Formula	Case	Functional	Remark	Result
baddeleyite-type hafnium oxide	substitutional osmium on the hafnium site, charge -1, spin 1/2, about C1 symmetry, nucleus: O with 1 Os at 2.01 Å and 2 Hf at 2.01 to 2.12 Å, 2.01 Å from the atom with the most spin	r2SCAN on HSE06 geometries	in a test radical the isotropic part was over 25% off the all-electron value	¹⁷O isotropic hyperfine coupling constant -4.62 MHz; ¹⁷O dipolar hyperfine coupling T (A∥ = a_iso + 2T) -5.93 MHz
sapphire (alumina)	pair made of substitutional zirconium on the aluminum site and substitutional nitrogen on the oxygen site, charge +1, spin 1/2, about C1 symmetry, nucleus: O with 4 Al at 1.86 to 1.98 Å, 2.66 Å from the atom with the most spin	DFT-HSE06	-	¹⁷O isotropic hyperfine coupling constant -3.94 MHz; ¹⁷O dipolar hyperfine coupling T (A∥ = a_iso + 2T) -3.76 MHz; quadrupolar coupling constant χ of oxygen-17 2.47 MHz; η_Q 0.46; net unpaired spin inside the atomic Voronoi polyhedron 0.019 electrons; N_s↑ − N_s↓ in the atom's PAW sphere 0.001 electrons